First-principles data

Formula	Symmetry	Functional	Remark	Maximum zone-center phonon frequency (no LO-TO splitting) [cm-1]
VMoSi	F-43m, cubic	GGA-PBEsol	without LO-TO splitting	286
PdCoPAs	Pmm2, orthorhombic	MACE-MPA-0 (machine-learned potential)	doubtful: it relaxed to a cell whose proportions differ from the given one's by over 8%; without LO-TO splitting	285